{"formula": "clean m-WO3(001) surface with an adsorbed Rh_3 cluster", "case": "lowest heaped or upright form", "xc": "r2SCAN+rVV10", "remark": "an atom lies within the surface", "shortest Rh-Rh distance in the cluster [Å]": 2.48, "closest contact with a surface O atom [Å]": 1.90, "net atomic charge summed over the cluster, Bader method [e]": 1.41, "Σm_Hirshfeld over the cluster atoms (spin only) [μB]": 0.9, "E_adh (vs. isolated cluster at its as-adsorbed geometry, positive if bound) [eV]": 4.29}
{"formula": "a 3-atom Rh cluster on α-cristobalite SiO2(101) with 4.9 NH2 per nm²", "case": "lowest flat-lying form", "xc": "r2SCAN+rVV10", "remark": "may include a change of the surface itself; the surface is metastable, as it has a lower form", "shortest Rh-Rh distance in the cluster [Å]": 2.38, "closest contact with a surface N atom [Å]": 2.17, "net atomic charge summed over the cluster, Bader method [e]": -0.15, "Σm_Hirshfeld over the cluster atoms (spin only) [μB]": 3.0, "E_adh (vs. isolated cluster at its as-adsorbed geometry, positive if bound) [eV]": 2.35}